DFT results

PET-MAD-S 1.6 (machine-learned potential) gives ordered Mg0.5Zn0.5O (P3m1) (2/2 superlattice) an average lattice thermal conductivity at 300 K of 33.49 W/(m K), a κ_lat ⊥ c at 300 K of 40.45 W/(m K), a lattice thermal conductivity κL along c at 300 K of 19.58 W/(m K) and an average κL at 300 K (isotopically pure) of 36.18 W/(m K).

r²SCAN predicts that cubic zinc dioxide has an average lattice thermal conductivity at 300 K of 12.66 W/(m K) and an average κL at 300 K (isotopically pure) of 12.95 W/(m K).

PET-OMat-S (machine-learned potential) gives sphalerite zinc telluride an average lattice thermal conductivity at 300 K of 13.39 W/(m K) and an average κL at 300 K (isotopically pure) of 13.78 W/(m K). Measurements on it find a thermal conductivity of 0.18 W/(cm K), or 18 W/(m K) (cubic, 300 K).

r²SCAN predicts that layered lithium niobite has an average lattice thermal conductivity at 300 K of 20.85 W/(m K), a κ_lat ⊥ c at 300 K of 28.55 W/(m K), a lattice thermal conductivity κL along c at 300 K of 5.443 W/(m K) and an average κL at 300 K (isotopically pure) of 21.19 W/(m K).